Simulation summary

Within r2SCAN molecular dynamics, a recoiling O atom in Al2O3 (corundum structure, bonded to 4 Al, 190-atom cell at 0 K, kicked about 3° off [10-10], 39° from pointing at a bonded neighbour, on a line that passes 0.2 Å from the O atom 2.9 Å ahead, one trajectory after a recoil of 56.3 eV) is found to have a PE at 28.26 fs, referenced to the perfect lattice of 35.06 eV, a PE at 42.84 fs, referenced to the perfect lattice of 38.83 eV, a PE at 61.87 fs, referenced to the perfect lattice of 38.95 eV, a PE at 93.29 fs, referenced to the perfect lattice of 34.52 eV, a PE at 139.65 fs, referenced to the perfect lattice of 27.36 eV and a PE at 209.91 fs, referenced to the perfect lattice of 25.88 eV.
A recoiling Si atom in Si (Fd-3m) (bonded to 4 Si, 144-atom cell at 0 K, kicked along [-0.6 1 -0.49], 18° from pointing at a bonded neighbour, on a line that passes 0.7 Å from the Si atom 2.2 Å ahead, one trajectory after a recoil of 14.3 eV) was studied in PBEsol on r2SCAN geometries (remark: not checked against measurements), where its maximum potential energy along the trajectory relative to the perfect crystal equals 9.98 eV.
The Si recoil in Si3N4 (silicon nitride) (beta-Si3N4 lattice, 182-atom simulation box at 0 K, single 39.1 eV recoil event from a site 4-fold coordinated by N, roughly 3° off [11-20], 25° off head-on with a bonded neighbor, N atom 1.6 Å along and 0.7 Å off the launch line) was studied in RPBE on r2SCAN geometries (remark: not checked against measurements), where its maximum potential energy along the trajectory relative to the perfect crystal equals 31.25 eV.